Relaxed structures from a DFT study of the W vacancy on Si/W-terminated C11b WSi2(103)

They can include metastable forms and reference structures, such as a clean host or a free molecule. Learned potentials proposed many of the starting structures, and made any amorphous part.

A slab (Si120W59), relaxed in r2SCAN with the first 72 atoms held:
179
Lattice="9.6342 -12.3981 0 9.6342 12.3981 0 0 0 23" pbc="T T F"
Si 9.634 -10.674 6.518
W 8.028 -8.615 6.509
W 11.24 -8.615 6.509
Si 6.423 -6.556 6.5
Si 9.634 -6.556 6.5
Si 12.846 -6.556 6.5
Si 4.817 -4.475 6.518
Si 8.028 -4.475 6.518
Si 11.24 -4.475 6.518
Si 14.451 -4.475 6.518
W 3.211 -2.416 6.509
W 6.423 -2.416 6.509
W 9.634 -2.416 6.509
W 12.846 -2.416 6.509
W 16.057 -2.416 6.509
Si 1.606 -0.357 6.5
Si 4.817 -0.357 6.5
Si 8.028 -0.357 6.5
Si 11.24 -0.357 6.5
Si 14.451 -0.357 6.5
Si 17.663 -0.357 6.5
Si 3.211 1.724 6.518
Si 6.423 1.724 6.518
Si 9.634 1.724 6.518
Si 12.846 1.724 6.518
Si 16.057 1.724 6.518
W 4.817 3.783 6.509
W 8.028 3.783 6.509
W 11.24 3.783 6.509
W 14.451 3.783 6.509
Si 6.423 5.842 6.5
Si 9.634 5.842 6.5
Si 12.846 5.842 6.5
Si 8.028 7.923 6.518
Si 11.24 7.923 6.518
W 9.634 9.982 6.509
Si 9.634 -9.052 8.521
Si 8.028 -6.971 8.54
Si 11.24 -6.971 8.54
W 6.423 -4.912 8.53
W 9.634 -4.912 8.53
W 12.846 -4.912 8.53
Si 4.817 -2.853 8.521
Si 8.028 -2.853 8.521
Si 11.24 -2.853 8.521
Si 14.451 -2.853 8.521
Si 3.211 -0.772 8.54
Si 6.423 -0.772 8.54
Si 9.634 -0.772 8.54
Si 12.846 -0.772 8.54
Si 16.057 -0.772 8.54
W 1.606 1.287 8.53
W 4.817 1.287 8.53
W 8.028 1.287 8.53
W 11.24 1.287 8.53
W 14.451 1.287 8.53
W 17.663 1.287 8.53
Si 3.211 3.346 8.521
Si 6.423 3.346 8.521
Si 9.634 3.346 8.521
Si 12.846 3.346 8.521
Si 16.057 3.346 8.521
Si 4.817 5.427 8.54
Si 8.028 5.427 8.54
Si 11.24 5.427 8.54
Si 14.451 5.427 8.54
W 6.423 7.486 8.53
W 9.634 7.486 8.53
W 12.846 7.486 8.53
Si 8.028 9.545 8.521
Si 11.24 9.545 8.521
Si 9.634 11.627 8.54
W 12.846 -7.398 10.543
Si 14.437 -5.332 10.547
W 4.818 -1.191 10.544
W 8.028 -1.195 10.549
W 11.239 -1.191 10.544
W 17.663 -1.209 10.53
Si 3.24 0.883 10.53
Si 12.816 0.883 10.53
W 6.426 5.013 10.534
W 9.631 5.013 10.534
W 12.845 5 10.543
Si 8.028 7.067 10.539
Si 11.254 7.066 10.547
Si 9.607 -11.54 10.576
Si 8.028 -9.472 10.601
Si 11.219 -9.47 10.588
W 6.425 -7.408 10.559
W 9.632 -7.408 10.559
Si 4.825 -5.34 10.568
Si 8.028 -5.346 10.577
Si 11.232 -5.34 10.568
Si 3.237 -3.259 10.564
Si 6.429 -3.263 10.589
Si 9.628 -3.263 10.589
Si 12.82 -3.259 10.564
Si 16.054 -3.271 10.551
W 1.593 -1.191 10.558
W 14.464 -1.191 10.558
Si 6.426 0.871 10.571
Si 9.631 0.871 10.571
Si 16.084 0.858 10.576
Si 8.028 2.939 10.587
Si 14.472 2.928 10.588
Si 4.825 2.954 10.576
Si 11.231 2.954 10.576
Si 9.637 9.127 10.551
W 14.434 -3.679 12.542
Si 15.993 -1.689 12.525
Si 1.701 0.488 12.473
Si 14.356 0.488 12.472
Si 6.404 6.675 12.549
Si 9.653 6.675 12.549
W 11.257 8.719 12.542
Si 9.698 10.709 12.525
W 9.689 -9.917 12.609
Si 8.028 -7.904 12.641
Si 11.275 -7.805 12.603
Si 6.436 -5.776 12.614
Si 9.621 -5.776 12.614
Si 12.856 -5.759 12.591
W 4.822 -3.66 12.621
W 8.028 -3.67 12.633
W 11.234 -3.66 12.621
Si 3.201 -1.624 12.58
Si 6.431 -1.599 12.592
Si 9.626 -1.599 12.592
Si 12.855 -1.624 12.58
Si 4.81 0.444 12.618
Si 11.247 0.444 12.618
Si 8.028 0.462 12.602
W 3.223 2.523 12.601
W 12.834 2.523 12.602
W 16.002 2.481 12.609
W 6.427 2.556 12.617
W 9.63 2.555 12.617
Si 4.83 4.597 12.596
Si 8.028 4.628 12.561
Si 11.227 4.597 12.596
Si 14.416 4.593 12.602
Si 12.835 6.64 12.591
Si 17.663 0.517 12.702
W 8.028 8.748 12.656
W 17.663 -1.465 14.367
Si 0.35 0.17 14.439
Si 15.706 0.17 14.44
W 8.029 6.338 14.424
W 8.028 -6.258 14.522
W 11.263 -6.177 14.486
Si 4.846 -1.881 14.545
Si 11.211 -1.88 14.545
W 3.077 0.011 14.476
W 6.424 0.045 14.494
W 9.633 0.045 14.494
W 12.98 0.011 14.476
W 14.428 6.222 14.486
W 4.901 6.255 14.478
W 11.156 6.255 14.478
Si 6.382 -8.14 14.563
Si 9.675 -8.14 14.563
Si 8.028 -1.94 14.588
Si 3.312 4.261 14.633
Si 6.518 4.299 14.56
Si 9.539 4.299 14.56
Si 12.745 4.261 14.633
Si 11.378 -10.145 14.716
Si 6.417 -4.189 14.681
Si 9.64 -4.189 14.681
Si 12.873 -4.228 14.679
Si 15.994 -3.941 14.659
Si 4.742 2.013 14.706
Si 11.314 2.013 14.706
Si 8.028 2.103 14.678
Si 14.313 2.253 14.716
Si 12.818 8.17 14.679
Si 9.697 8.458 14.66
Si 1.881 -2.237 14.774
Si 14.176 -2.237 14.774

A slab (Si120W59), relaxed in r2SCAN with the first 72 atoms held:
179
Lattice="9.6342 -12.3981 0 9.6342 12.3981 0 0 0 23" pbc="T T F"
Si 9.634 -10.674 6.518
W 8.028 -8.615 6.509
W 11.24 -8.615 6.509
Si 6.423 -6.556 6.5
Si 9.634 -6.556 6.5
Si 12.846 -6.556 6.5
Si 4.817 -4.475 6.518
Si 8.028 -4.475 6.518
Si 11.24 -4.475 6.518
Si 14.451 -4.475 6.518
W 3.211 -2.416 6.509
W 6.423 -2.416 6.509
W 9.634 -2.416 6.509
W 12.846 -2.416 6.509
W 16.057 -2.416 6.509
Si 1.606 -0.357 6.5
Si 4.817 -0.357 6.5
Si 8.028 -0.357 6.5
Si 11.24 -0.357 6.5
Si 14.451 -0.357 6.5
Si 17.663 -0.357 6.5
Si 3.211 1.724 6.518
Si 6.423 1.724 6.518
Si 9.634 1.724 6.518
Si 12.846 1.724 6.518
Si 16.057 1.724 6.518
W 4.817 3.783 6.509
W 8.028 3.783 6.509
W 11.24 3.783 6.509
W 14.451 3.783 6.509
Si 6.423 5.842 6.5
Si 9.634 5.842 6.5
Si 12.846 5.842 6.5
Si 8.028 7.923 6.518
Si 11.24 7.923 6.518
W 9.634 9.982 6.509
Si 9.634 -9.052 8.521
Si 8.028 -6.971 8.54
Si 11.24 -6.971 8.54
W 6.423 -4.912 8.53
W 9.634 -4.912 8.53
W 12.846 -4.912 8.53
Si 4.817 -2.853 8.521
Si 8.028 -2.853 8.521
Si 11.24 -2.853 8.521
Si 14.451 -2.853 8.521
Si 3.211 -0.772 8.54
Si 6.423 -0.772 8.54
Si 9.634 -0.772 8.54
Si 12.846 -0.772 8.54
Si 16.057 -0.772 8.54
W 1.606 1.287 8.53
W 4.817 1.287 8.53
W 8.028 1.287 8.53
W 11.24 1.287 8.53
W 14.451 1.287 8.53
W 17.663 1.287 8.53
Si 3.211 3.346 8.521
Si 6.423 3.346 8.521
Si 9.634 3.346 8.521
Si 12.846 3.346 8.521
Si 16.057 3.346 8.521
Si 4.817 5.427 8.54
Si 8.028 5.427 8.54
Si 11.24 5.427 8.54
Si 14.451 5.427 8.54
W 6.423 7.486 8.53
W 9.634 7.486 8.53
W 12.846 7.486 8.53
Si 8.028 9.545 8.521
Si 11.24 9.545 8.521
Si 9.634 11.627 8.54
W 6.423 -7.393 10.536
W 12.84 -7.416 10.549
W 1.586 -1.202 10.5
W 8.03 -1.194 10.535
W 11.237 -1.193 10.542
W 14.448 -1.19 10.535
W 6.421 5.008 10.532
W 9.633 5.018 10.548
W 12.847 5.01 10.546
Si 9.616 -11.545 10.582
Si 8.027 -9.474 10.579
Si 11.235 -9.476 10.582
W 9.636 -7.417 10.555
Si 4.826 -5.33 10.559
Si 8.039 -5.339 10.56
Si 11.24 -5.342 10.566
Si 14.445 -5.336 10.558
Si 3.222 -3.284 10.554
Si 6.446 -3.257 10.564
Si 9.645 -3.261 10.574
Si 12.839 -3.263 10.575
Si 16.047 -3.257 10.586
W 4.818 -1.192 10.563
W 17.68 -1.196 10.599
Si 3.204 0.857 10.576
Si 6.42 0.866 10.563
Si 9.638 0.874 10.555
Si 12.838 0.877 10.558
Si 16.073 0.86 10.579
Si 4.813 2.929 10.569
Si 14.443 2.949 10.571
Si 8.035 2.951 10.562
Si 11.239 2.955 10.579
Si 8.025 7.077 10.572
Si 11.233 7.073 10.566
Si 9.625 9.141 10.612
Si 3.197 -1.659 12.436
Si 1.575 0.418 12.505
W 9.621 -9.894 12.636
Si 8.002 -7.821 12.585
Si 11.248 -7.846 12.607
Si 9.643 -5.776 12.604
Si 12.835 -5.766 12.589
Si 6.433 -5.749 12.576
W 4.857 -3.657 12.585
W 8.048 -3.68 12.58
W 11.239 -3.671 12.626
W 14.415 -3.68 12.572
Si 6.441 -1.627 12.61
Si 9.614 -1.62 12.591
Si 12.842 -1.599 12.567
Si 16.057 -1.615 12.6
Si 8.032 0.447 12.565
Si 4.849 0.477 12.633
Si 11.223 0.458 12.594
Si 14.439 0.461 12.566
W 3.233 2.494 12.616
W 6.441 2.531 12.56
W 9.636 2.544 12.595
W 16.032 2.539 12.572
W 12.823 2.557 12.622
Si 4.829 4.575 12.577
Si 8.028 4.581 12.578
Si 11.222 4.646 12.584
Si 14.459 4.59 12.596
Si 6.415 6.644 12.585
Si 9.622 6.711 12.629
Si 12.863 6.655 12.601
W 7.991 8.742 12.623
W 11.302 8.753 12.553
Si 17.677 0.424 12.688
Si 9.728 10.718 12.775
Si 9.621 -8.132 14.537
W 4.871 -6.173 14.494
W 8.011 -6.208 14.489
W 11.256 -6.234 14.507
Si 11.237 -1.915 14.535
Si 4.619 -1.741 14.5
W 2.193 -0.964 14.496
W 6.472 0.027 14.494
W 9.596 0.009 14.477
W 12.851 0.037 14.471
W 15.973 0.027 14.496
Si 12.802 4.34 14.548
W 4.814 6.193 14.482
W 7.988 6.157 14.51
W 11.207 6.323 14.497
Si 6.439 -8.206 14.612
Si 12.848 -8.176 14.551
Si 3.41 -4.175 14.644
Si 9.61 -4.201 14.648
Si 8.011 -2.018 14.632
Si 14.354 -1.969 14.573
Si 1.597 1.554 14.552
Si 17.55 2 14.611
Si 4.936 2.054 14.633
Si 8.014 2.061 14.629
Si 6.381 4.182 14.598
Si 9.69 4.274 14.558
Si 12.892 -4.182 14.665
Si 6.487 -4.127 14.658
Si 11.203 2.059 14.657
Si 14.458 2.074 14.666
Si 6.351 8.155 14.715
Si 17.172 -2.157 14.86
Si 11.017 9.199 15.146
Si 8.908 8.292 15.15

A slab (Si120W59), relaxed in r2SCAN with the first 72 atoms held:
179
Lattice="9.6342 -12.3981 0 9.6342 12.3981 0 0 0 23" pbc="T T F"
Si 9.634 -10.674 6.518
W 8.028 -8.615 6.509
W 11.24 -8.615 6.509
Si 6.423 -6.556 6.5
Si 9.634 -6.556 6.5
Si 12.846 -6.556 6.5
Si 4.817 -4.475 6.518
Si 8.028 -4.475 6.518
Si 11.24 -4.475 6.518
Si 14.451 -4.475 6.518
W 3.211 -2.416 6.509
W 6.423 -2.416 6.509
W 9.634 -2.416 6.509
W 12.846 -2.416 6.509
W 16.057 -2.416 6.509
Si 1.606 -0.357 6.5
Si 4.817 -0.357 6.5
Si 8.028 -0.357 6.5
Si 11.24 -0.357 6.5
Si 14.451 -0.357 6.5
Si 17.663 -0.357 6.5
Si 3.211 1.724 6.518
Si 6.423 1.724 6.518
Si 9.634 1.724 6.518
Si 12.846 1.724 6.518
Si 16.057 1.724 6.518
W 4.817 3.783 6.509
W 8.028 3.783 6.509
W 11.24 3.783 6.509
W 14.451 3.783 6.509
Si 6.423 5.842 6.5
Si 9.634 5.842 6.5
Si 12.846 5.842 6.5
Si 8.028 7.923 6.518
Si 11.24 7.923 6.518
W 9.634 9.982 6.509
Si 9.634 -9.052 8.521
Si 8.028 -6.971 8.54
Si 11.24 -6.971 8.54
W 6.423 -4.912 8.53
W 9.634 -4.912 8.53
W 12.846 -4.912 8.53
Si 4.817 -2.853 8.521
Si 8.028 -2.853 8.521
Si 11.24 -2.853 8.521
Si 14.451 -2.853 8.521
Si 3.211 -0.772 8.54
Si 6.423 -0.772 8.54
Si 9.634 -0.772 8.54
Si 12.846 -0.772 8.54
Si 16.057 -0.772 8.54
W 1.606 1.287 8.53
W 4.817 1.287 8.53
W 8.028 1.287 8.53
W 11.24 1.287 8.53
W 14.451 1.287 8.53
W 17.663 1.287 8.53
Si 3.211 3.346 8.521
Si 6.423 3.346 8.521
Si 9.634 3.346 8.521
Si 12.846 3.346 8.521
Si 16.057 3.346 8.521
Si 4.817 5.427 8.54
Si 8.028 5.427 8.54
Si 11.24 5.427 8.54
Si 14.451 5.427 8.54
W 6.423 7.486 8.53
W 9.634 7.486 8.53
W 12.846 7.486 8.53
Si 8.028 9.545 8.521
Si 11.24 9.545 8.521
Si 9.634 11.627 8.54
W 6.427 -7.399 10.533
W 12.847 -7.393 10.54
Si 3.235 -3.281 10.55
W 11.231 -1.196 10.548
W 14.449 -1.2 10.538
Si 4.832 2.952 10.544
W 6.43 5.01 10.537
W 9.638 4.999 10.543
W 12.852 5.004 10.541
Si 11.245 7.047 10.538
Si 9.627 -11.538 10.579
Si 8.037 -9.473 10.582
Si 11.238 -9.459 10.567
W 9.634 -7.41 10.557
Si 4.829 -5.343 10.569
Si 8.029 -5.333 10.567
Si 11.237 -5.335 10.569
Si 14.448 -5.335 10.561
Si 6.406 -3.263 10.601
Si 9.623 -3.258 10.594
Si 12.833 -3.26 10.575
Si 16.044 -3.257 10.564
W 1.61 -1.187 10.579
W 4.792 -1.194 10.566
W 8.015 -1.195 10.551
W 17.68 -1.195 10.564
Si 3.206 0.885 10.557
Si 6.421 0.867 10.558
Si 9.625 0.868 10.575
Si 12.841 0.864 10.56
Si 16.074 0.853 10.578
Si 8.037 2.95 10.584
Si 11.234 2.937 10.583
Si 14.453 2.929 10.562
Si 8.024 7.066 10.552
Si 9.602 9.159 10.552
Si 3.191 -1.646 12.522
W 3.254 2.574 12.518
W 11.228 8.732 12.487
Si 8.012 -7.816 12.577
Si 11.258 -7.818 12.605
Si 6.409 -5.765 12.584
Si 9.638 -5.754 12.603
Si 12.848 -5.767 12.602
W 4.803 -3.717 12.622
W 8.011 -3.662 12.636
W 11.234 -3.668 12.623
W 14.439 -3.675 12.582
Si 6.357 -1.623 12.608
Si 9.623 -1.592 12.586
Si 12.848 -1.619 12.594
Si 16.056 -1.63 12.599
Si 7.981 0.449 12.621
Si 14.458 0.426 12.579
Si 1.626 0.524 12.577
Si 4.795 0.49 12.552
Si 11.232 0.454 12.604
W 6.425 2.542 12.576
W 12.833 2.519 12.581
W 16.059 2.51 12.563
W 9.64 2.565 12.648
Si 14.461 4.52 12.578
Si 4.848 4.597 12.598
Si 8.038 4.616 12.601
Si 11.263 4.625 12.573
Si 12.889 6.641 12.608
Si 6.438 6.66 12.581
Si 9.651 6.681 12.571
W 8.033 8.741 12.573
W 9.649 -9.905 12.66
Si 17.708 0.428 12.684
Si 9.707 10.759 12.65
Si 9.615 -8.129 14.537
W 8.005 -6.178 14.482
W 11.243 -6.215 14.504
Si 8.04 -1.871 14.54
Si 17.788 -1.843 14.508
W 6.269 0.025 14.473
W 12.859 0.007 14.485
W 16.036 0.001 14.505
W 9.61 0.055 14.487
Si 12.767 4.215 14.548
W 14.511 6.044 14.53
W 4.847 6.208 14.482
W 8.077 6.308 14.474
W 11.321 6.367 14.478
Si 6.526 -8.262 14.606
Si 12.852 -8.192 14.573
Si 16.032 -4.135 14.626
Si 14.442 -2.004 14.604
Si 11.204 -1.925 14.564
Si 3.347 -0.242 14.626
Si 14.464 2.019 14.622
Si 17.562 2.028 14.643
Si 6.533 4.267 14.632
Si 9.71 4.384 14.552
Si 9.718 8.467 14.626
Si 6.346 -4.256 14.732
Si 9.632 -4.182 14.684
Si 12.876 -4.184 14.653
W 2.5 -2.657 14.719
Si 1.884 1.893 14.668
Si 7.915 2.033 14.7
Si 11.282 2.08 14.675
Si 4.914 2.205 14.658
Si 5.055 -2.232 14.85
Si 3.704 -4.52 15.435

A slab (Si120W59), relaxed in r2SCAN with the first 72 atoms held:
179
Lattice="9.6342 -12.3981 0 9.6342 12.3981 0 0 0 23" pbc="T T F"
Si 9.634 -10.674 6.518
W 8.028 -8.615 6.509
W 11.24 -8.615 6.509
Si 6.423 -6.556 6.5
Si 9.634 -6.556 6.5
Si 12.846 -6.556 6.5
Si 4.817 -4.475 6.518
Si 8.028 -4.475 6.518
Si 11.24 -4.475 6.518
Si 14.451 -4.475 6.518
W 3.211 -2.416 6.509
W 6.423 -2.416 6.509
W 9.634 -2.416 6.509
W 12.846 -2.416 6.509
W 16.057 -2.416 6.509
Si 1.606 -0.357 6.5
Si 4.817 -0.357 6.5
Si 8.028 -0.357 6.5
Si 11.24 -0.357 6.5
Si 14.451 -0.357 6.5
Si 17.663 -0.357 6.5
Si 3.211 1.724 6.518
Si 6.423 1.724 6.518
Si 9.634 1.724 6.518
Si 12.846 1.724 6.518
Si 16.057 1.724 6.518
W 4.817 3.783 6.509
W 8.028 3.783 6.509
W 11.24 3.783 6.509
W 14.451 3.783 6.509
Si 6.423 5.842 6.5
Si 9.634 5.842 6.5
Si 12.846 5.842 6.5
Si 8.028 7.923 6.518
Si 11.24 7.923 6.518
W 9.634 9.982 6.509
Si 9.634 -9.052 8.521
Si 8.028 -6.971 8.54
Si 11.24 -6.971 8.54
W 6.423 -4.912 8.53
W 9.634 -4.912 8.53
W 12.846 -4.912 8.53
Si 4.817 -2.853 8.521
Si 8.028 -2.853 8.521
Si 11.24 -2.853 8.521
Si 14.451 -2.853 8.521
Si 3.211 -0.772 8.54
Si 6.423 -0.772 8.54
Si 9.634 -0.772 8.54
Si 12.846 -0.772 8.54
Si 16.057 -0.772 8.54
W 1.606 1.287 8.53
W 4.817 1.287 8.53
W 8.028 1.287 8.53
W 11.24 1.287 8.53
W 14.451 1.287 8.53
W 17.663 1.287 8.53
Si 3.211 3.346 8.521
Si 6.423 3.346 8.521
Si 9.634 3.346 8.521
Si 12.846 3.346 8.521
Si 16.057 3.346 8.521
Si 4.817 5.427 8.54
Si 8.028 5.427 8.54
Si 11.24 5.427 8.54
Si 14.451 5.427 8.54
W 6.423 7.486 8.53
W 9.634 7.486 8.53
W 12.846 7.486 8.53
Si 8.028 9.545 8.521
Si 11.24 9.545 8.521
Si 9.634 11.627 8.54
W 6.42 -7.394 10.531
W 9.63 -7.404 10.537
W 12.843 -7.401 10.54
W 4.822 -1.189 10.542
W 11.246 -1.2 10.54
W 14.452 -1.197 10.534
W 9.633 5.011 10.545
W 12.844 5.006 10.538
Si 9.642 -11.525 10.562
Si 8.029 -9.468 10.574
Si 11.239 -9.469 10.567
Si 4.821 -5.33 10.553
Si 8.029 -5.337 10.557
Si 11.233 -5.349 10.558
Si 14.444 -5.345 10.562
Si 3.228 -3.252 10.563
Si 6.434 -3.253 10.57
Si 9.632 -3.259 10.569
Si 12.84 -3.266 10.567
Si 16.039 -3.263 10.571
W 1.593 -1.188 10.558
W 8.033 -1.187 10.554
W 17.667 -1.191 10.552
Si 3.188 0.86 10.587
Si 6.433 0.879 10.58
Si 9.641 0.87 10.571
Si 12.844 0.87 10.555
Si 16.067 0.868 10.565
Si 4.815 2.921 10.625
Si 8.026 2.94 10.616
Si 11.245 2.948 10.568
Si 14.444 2.944 10.564
W 6.423 4.988 10.564
Si 8.02 7.06 10.56
Si 11.246 7.069 10.553
Si 9.63 9.133 10.564
W 9.586 -9.869 12.543
Si 9.627 10.764 12.509
Si 11.244 -7.894 12.624
Si 8.004 -7.812 12.57
Si 6.419 -5.757 12.582
Si 9.631 -5.78 12.582
Si 12.813 -5.775 12.576
W 4.836 -3.682 12.579
W 8.033 -3.675 12.607
W 11.233 -3.689 12.58
W 14.434 -3.673 12.591
Si 3.216 -1.635 12.585
Si 6.427 -1.605 12.593
Si 9.659 -1.636 12.59
Si 12.852 -1.629 12.585
Si 16.047 -1.607 12.574
Si 4.804 0.421 12.609
Si 8.064 0.446 12.646
Si 11.271 0.436 12.587
Si 14.459 0.45 12.568
Si 17.692 0.475 12.627
W 3.215 2.517 12.564
W 9.665 2.535 12.599
W 12.842 2.531 12.582
W 16.026 2.537 12.588
Si 4.82 4.582 12.618
Si 8.041 4.592 12.637
Si 11.23 4.593 12.601
Si 14.442 4.583 12.586
Si 12.855 6.65 12.576
Si 6.419 6.653 12.602
Si 9.644 6.654 12.578
W 8.016 8.753 12.596
W 11.236 8.751 12.577
Si 1.579 0.508 12.683
W 6.433 2.534 12.729
Si 9.574 -8.176 14.519
W 11.214 -6.254 14.495
W 4.815 -6.198 14.481
W 8.007 -6.207 14.479
W 14.387 -6.123 14.475
Si 8.028 -1.933 14.546
Si 17.765 -1.812 14.485
W 3.197 -0.117 14.493
W 6.427 0.034 14.498
W 9.743 -0.047 14.51
W 12.902 -0.01 14.482
W 16.069 0.044 14.478
W 8.08 6.311 14.487
W 11.256 6.266 14.48
Si 10.953 10.562 14.51
Si 6.418 -8.175 14.57
Si 12.874 -8.125 14.603
Si 6.407 -4.157 14.648
Si 9.655 -4.21 14.634
Si 3.276 -4.145 14.63
Si 16.012 -4.105 14.637
Si 4.829 -1.983 14.589
Si 11.365 -2.039 14.621
Si 14.533 -1.964 14.568
Si 17.642 2.031 14.588
Si 14.449 2.057 14.64
Si 12.806 4.246 14.579
Si 9.631 4.288 14.643
Si 9.683 8.349 14.61
Si 12.729 -4.182 14.674
Si 4.478 1.944 14.667
Si 11.298 2.025 14.674
Si 6.42 4.45 14.67
Si 8.45 1.988 14.787
Si 6.421 2.437 15.802

A slab (Si120W59), relaxed in r2SCAN with the first 72 atoms held:
179
Lattice="9.6342 -12.3981 0 9.6342 12.3981 0 0 0 23" pbc="T T F"
Si 9.634 -10.674 6.518
W 8.028 -8.615 6.509
W 11.24 -8.615 6.509
Si 6.423 -6.556 6.5
Si 9.634 -6.556 6.5
Si 12.846 -6.556 6.5
Si 4.817 -4.475 6.518
Si 8.028 -4.475 6.518
Si 11.24 -4.475 6.518
Si 14.451 -4.475 6.518
W 3.211 -2.416 6.509
W 6.423 -2.416 6.509
W 9.634 -2.416 6.509
W 12.846 -2.416 6.509
W 16.057 -2.416 6.509
Si 1.606 -0.357 6.5
Si 4.817 -0.357 6.5
Si 8.028 -0.357 6.5
Si 11.24 -0.357 6.5
Si 14.451 -0.357 6.5
Si 17.663 -0.357 6.5
Si 3.211 1.724 6.518
Si 6.423 1.724 6.518
Si 9.634 1.724 6.518
Si 12.846 1.724 6.518
Si 16.057 1.724 6.518
W 4.817 3.783 6.509
W 8.028 3.783 6.509
W 11.24 3.783 6.509
W 14.451 3.783 6.509
Si 6.423 5.842 6.5
Si 9.634 5.842 6.5
Si 12.846 5.842 6.5
Si 8.028 7.923 6.518
Si 11.24 7.923 6.518
W 9.634 9.982 6.509
Si 9.634 -9.052 8.521
Si 8.028 -6.971 8.54
Si 11.24 -6.971 8.54
W 6.423 -4.912 8.53
W 9.634 -4.912 8.53
W 12.846 -4.912 8.53
Si 4.817 -2.853 8.521
Si 8.028 -2.853 8.521
Si 11.24 -2.853 8.521
Si 14.451 -2.853 8.521
Si 3.211 -0.772 8.54
Si 6.423 -0.772 8.54
Si 9.634 -0.772 8.54
Si 12.846 -0.772 8.54
Si 16.057 -0.772 8.54
W 1.606 1.287 8.53
W 4.817 1.287 8.53
W 8.028 1.287 8.53
W 11.24 1.287 8.53
W 14.451 1.287 8.53
W 17.663 1.287 8.53
Si 3.211 3.346 8.521
Si 6.423 3.346 8.521
Si 9.634 3.346 8.521
Si 12.846 3.346 8.521
Si 16.057 3.346 8.521
Si 4.817 5.427 8.54
Si 8.028 5.427 8.54
Si 11.24 5.427 8.54
Si 14.451 5.427 8.54
W 6.423 7.486 8.53
W 9.634 7.486 8.53
W 12.846 7.486 8.53
Si 8.028 9.545 8.521
Si 11.24 9.545 8.521
Si 9.634 11.627 8.54
W 6.423 -7.396 10.529
W 8.019 -1.198 10.541
W 11.233 -1.198 10.54
W 14.447 -1.201 10.536
W 6.431 5.008 10.536
W 9.639 4.997 10.544
W 12.853 5.007 10.541
Si 11.246 7.045 10.541
Si 9.591 9.163 10.534
Si 9.611 -11.534 10.569
Si 8.021 -9.466 10.567
Si 11.239 -9.462 10.576
W 9.636 -7.407 10.55
W 12.849 -7.408 10.553
Si 4.822 -5.334 10.567
Si 8.029 -5.336 10.561
Si 11.242 -5.339 10.569
Si 14.454 -5.338 10.565
Si 3.221 -3.272 10.565
Si 6.41 -3.261 10.599
Si 9.631 -3.264 10.585
Si 12.84 -3.265 10.577
Si 16.047 -3.257 10.566
W 1.598 -1.189 10.578
W 4.785 -1.188 10.606
W 17.673 -1.188 10.566
Si 3.224 0.874 10.574
Si 6.406 0.86 10.578
Si 9.632 0.872 10.556
Si 12.841 0.865 10.551
Si 16.071 0.858 10.574
Si 4.828 2.938 10.572
Si 8.036 2.946 10.57
Si 11.239 2.943 10.569
Si 14.448 2.937 10.559
Si 8.028 7.063 10.556
Si 1.59 0.546 12.512
W 11.204 8.703 12.472
W 9.604 -9.872 12.613
Si 8.002 -7.8 12.572
Si 11.245 -7.822 12.608
Si 9.644 -5.759 12.6
Si 12.856 -5.769 12.609
Si 6.41 -5.749 12.579
W 4.824 -3.695 12.6
W 8.032 -3.68 12.614
W 11.244 -3.672 12.621
W 14.451 -3.675 12.594
Si 3.151 -1.656 12.614
Si 6.387 -1.635 12.632
Si 9.627 -1.604 12.573
Si 12.842 -1.612 12.573
Si 16.065 -1.606 12.581
Si 8.022 0.45 12.575
Si 14.45 0.439 12.569
Si 11.238 0.454 12.583
W 3.241 2.534 12.616
W 6.456 2.548 12.577
W 12.83 2.522 12.576
W 16.041 2.523 12.562
W 9.65 2.553 12.614
Si 14.46 4.546 12.573
Si 4.865 4.59 12.593
Si 8.053 4.604 12.599
Si 11.273 4.626 12.57
Si 6.454 6.655 12.589
Si 9.654 6.668 12.583
Si 12.897 6.664 12.623
W 8.039 8.754 12.579
Si 17.693 0.439 12.683
Si 4.817 0.461 12.671
Si 9.676 10.759 12.681
Si 9.606 -8.127 14.543
Si 12.881 -8.132 14.546
W 8.005 -6.161 14.475
W 11.24 -6.215 14.506
Si 11.206 -1.929 14.548
W 6.471 0.013 14.492
W 9.615 0.039 14.468
W 12.848 0.015 14.474
W 16.016 0.022 14.499
Si 12.802 4.203 14.529
W 14.512 6.087 14.546
W 4.863 6.203 14.489
W 8.096 6.264 14.483
W 11.346 6.35 14.512
Si 6.521 -8.228 14.603
Si 8.084 -1.952 14.557
Si 14.389 -1.964 14.554
Si 1.687 -0.625 14.61
Si 1.582 1.847 14.579
Si 4.935 2.022 14.616
Si 14.433 2.036 14.635
Si 17.539 2.05 14.633
Si 6.494 4.237 14.611
Si 9.728 4.323 14.567
Si 6.312 -4.189 14.685
Si 9.631 -4.167 14.667
Si 12.879 -4.201 14.666
W 2.481 -2.9 14.741
Si 17.392 -2.102 14.694
Si 8.001 2.078 14.663
Si 11.245 2.071 14.653
Si 6.456 8.221 14.655
Si 9.695 8.381 14.655
Si 4.946 -2.097 14.802
Si 13.233 7.662 15.816
